## intermetallic EuNiCu₂ in R3m, #160
hybrid DFT (HSE06) results
remark: doubtful: it includes the strain energy of another functional's geometry
E_form: -0.03 eV atom⁻¹